H interstitial near the interface of pseudomorphic In0.5Ga0.5P with GaAs(001), 4.2 Å into GaAs from interface 1, bonded to 1 As + 1 Ga at charge +1 and to 1 Ga at charge -1 by HSE (remark: one site in one model; a metastable level; this method missed its lab check) => vertical transition level relative to the valence band maximum of GaAs, q = +1 → 0 1.46 eV, structural relaxation energy after vertical charging, q = +1 to q = 0 0.24 eV, vertical transition level relative to the valence band maximum of GaAs, q = 0 → +1 0.86 eV, structural relaxation energy after vertical charging, q = 0 to q = +1 0.36 eV, mass-weighted atomic displacement on charge capture or emission, ΔQ (+1/0) 2.8 amu^½ Å